Calculated properties

## c-BN, Zn<sub>i</sub>, charge q = 0, n<sub>def</sub> = 1×10²⁰ cm⁻³
HSE06 (partly with r2SCAN force constants) + T-matrix and Boltzmann transport results
remark: the same calculation in r2SCAN missed its lab check; from a small supercell, whose images affect the defect strongly
300 K lattice thermal conductivity with phonon MFPs boundary-limited to 20 nm: 48.6 W/m-K
300 K lattice thermal conductivity with phonon MFPs boundary-limited to 100 nm: 97.4 W/m-K
300 K lattice thermal conductivity with phonon MFPs boundary-limited to 1000 nm: 142 W/m-K

## GeSe (amorphous), reaction Ge-Se + HCl → Ge-Cl + H-Se of one molecule with one Ge-Se bond, attack on the Ge of an GeSe2 unit at one 2.55 Å bond chosen for a low saddle point, leaving Se shared by 2 Ge with a bridging angle of 107°
PBE0-D3(BJ) on r2SCAN+rVV10 geometries results
remark: the same calculation in r2SCAN+rVV10 missed its lab check on reaction energies; a learned potential made the glass; the attacked bond doesn't fully break
overall reaction energy from the free gas molecule and guest-free glass to the product (negative if downhill): 0.00 eV

## Rh (Fm-3m), cleavage through a sheet of Pb on Rh sites in the (111) plane, 4.0 Pb per nm² or 1 per 4 primitive cells of the plane, neutral cell, cut between atomic planes 2.19 Å apart
r²SCAN results
remark: r2SCAN probably overstates the clean faces' magnetism
ideal work of separation (rigid, fully separated): 3.625 J m⁻²

## gaseous N2F2, name: difluorodiazene
binary-encounter-Bethe (BEB) theory on Hartree-Fock orbitals with an ωB97M-V threshold results
remark: not checked against measurements
total electron-impact ionization cross section Q<sub>ion</sub>(15 eV): 0.0393 Å²
total electron-impact ionization cross section Q<sub>ion</sub>(20 eV): 0.472 Å²

## amorphous InGaZnO<sub>4</sub> with a low mass density of 4.75 g cm⁻³, O atom (neighbours Ga at 1.87 Å (which has 4 O), In at 2.07 Å (5 O), In at 2.24 Å (6 O); 1.81 Å from the defect) at an O vacancy (charge +2; the missing O was bonded to 2 In and 1 Ga; nearest metals Ga at 2.1 Å, In at 2.3 Å, In at 3.2 Å, In at 3.2 Å and Zn at 4.0 Å)
r2SCAN with a full core hole results
remark: such values missed their lab check; a learned potential made the glass; includes a lasting rearrangement of the glass
oxygen K-edge absorption threshold shift ΔE relative to the same atom in the absence of the defect: 0.42 eV
O K-edge XANES centroid shift (same atom, with defect minus without): 0.13 eV

## one niobium atom incorporated on the cobalt sublattice of CoSi<sub>2</sub> at 1.9 Å below the Co/Si-terminated (110) face, Nb displaced from the lattice site after relaxation
r2SCAN+rVV10 on rescaled rev-vdW-DF2 geometries results
remark: the same calculation in rev-vdW-DF2 missed its lab check on pure metals; reference state: metastable, as the impurity lies lower away from the site
E<sub>segr</sub> from a like site at 3.8 Å depth to this site (negative if exothermic): -0.93 eV

## the reaction AlCl2* → AlCl* + Cl* on Al-terminated NiAl(100)
RPBE//rev-vdW-DF2 results
remark: this method puts whole depositions too far uphill
ΔE<sub>rxn</sub> (species adsorbed separately): -0.66 eV

## HfC (hafnium carbide) (Fm-3m, no. 225), Ir interstitial migration
r²SCAN results
net Bader charge of the Ir atom in the transition state: -0.45 e
μ(Ir) at the transition state: 0 μB
relaxation volume ΔV<sub>rel</sub> at the transition state: 26.6 Å³
d<sub>min</sub>(Ir-C) at the TS: 1.94 angstrom
d<sub>min</sub>(Ir-Hf) at the TS: 2.20 angstrom

## clean adatom-covered Si(111)-(2×2) surface, reaction B(CH3)3(g) → B(CH3)2* + CH3* (dissociative adsorption; B(CH3)2 goes to the Si rest atom and CH3 to the Si adatom) at an adatom and the nearest rest atom (bare Si and bare Si), periodic surface cell, 1.54 nm²
HSE06-D3(BJ)//r2SCAN+rVV10 results
remark: r2SCAN+rVV10 missed its lab check on barriers
E<sub>a</sub> from the adsorbed state: 0.80 eV
E<sub>TS</sub> relative to separated reactants: 0.07 eV
E<sub>a</sub>,rev: 2.00 eV
overall barrier height, largest energy difference between any state and a later, higher one: 0.80 eV

## bare monoclinic WO3(001), ordered monolayer of the phosphonic acid C11H23O3P (R-PO(OH)2 → RPO3H* + H*, R = undec-10-enyl, H* on a surface anion), 3.69 molecules per nm², 2 per cell
optB88-vdW on rev-vdW-DF2 geometries results
remark: this kind of calculation missed its lab check; such changes were mostly too negative; protons moved, so the layer isn't quite the equation's product
change in work function after coating, taken as the vacuum-level step with band bending neglected: -1.77 eV

## amorphous In-Ga-Zn oxide (In:Ga:Zn = 10:1:1), O atom (neighbours In at 2.15 Å (which has 5 O), In at 2.15 Å (5 O), In at 2.16 Å (5 O), In at 2.26 Å (6 O)), defect-free, quenched sample 5
r²SCAN results
remark: not checked against measurements; a learned potential made the glass
initial-state O 1s core-level binding energy shift relative to the O average in the defect-free film: 0.27 eV

## TaN (tantalum nitride) (Fm-3m, no. 225), freestanding (111) thin film (t = 0.64 nm), 5-layer slab, Ta-terminated on both sides
PBEsol on rescaled r2SCAN geometries results
N(E<sub>F</sub>): 0.420 states/(eV atom)

## As vacancy near the heterointerface of In<sub>0.5</sub>Al<sub>0.5</sub>As grown pseudomorphically on In<sub>0.5</sub>Ga<sub>0.5</sub>As(001), depth in In<sub>0.5</sub>Ga<sub>0.5</sub>As = 6.6 Å relative to interface 1, first-shell neighbours 2×Ga, 2×In
HSE results
remark: one site in one model
net spin moment of the cell at charge +2: 1 μB
minimum In–In distance across the vacancy (q = +2): 3.88 angstrom
largest atomic Hirshfeld spin population, on In, charge state +2: 0.24 μB

## Ge, (P<sub>Ge</sub> + Sb<sub>Ge</sub>) complex, expt. lattice, Q = 0
r²SCAN results
remark: such values missed their lab check; one k-point can split like atoms by about 0.3 eV
mean initial-state Ge 2p binding energy shift of 3 atoms at 2.6 Å from the defect centre, relative to the pristine crystal: 0.12 eV
mean initial-state Ge 2p binding energy shift of 3 atoms at 3.8 Å from the defect centre, relative to the pristine crystal: 0.01 eV
mean initial-state Ge 2p binding energy shift of 2 atoms at 4.0 Å from the defect centre, relative to the pristine crystal: 0.09 eV
mean initial-state Ge 2p binding energy shift of 3 atoms at 4.3 Å from the defect centre, relative to the pristine crystal: -0.14 eV
mean initial-state Ge 2p binding energy shift of 3 atoms at 5.0 Å from the defect centre, relative to the pristine crystal: -0.04 eV
mean initial-state Ge 2p binding energy shift of 3 atoms at 6.4 Å from the defect centre, relative to the pristine crystal: -0.14 eV

## substitutional chlorine impurity (Cl_O) in an amorphous oxide of In and Zn in the atomic ratio 1:5, averaged over sites
r²SCAN results
remark: a learned potential made the glass; not checked against measurements; a lower hop is often missed; one hop doesn't show how mobile it is; the sites that gave a value needn't be typical
lowest single-jump migration energy of Cl (charge +1): 1.18 eV

## wurtzite AlN (P63mc), Cl on N's site, net spin 0 μB at charge +2 and 1 μB at charge +1
r²SCAN results
mass-weighted displacement ΔQ between charge states +2 and +1: 1.89 amu^½ Å
largest atom displacement on changing charge state, +2/+1: 0.24 angstrom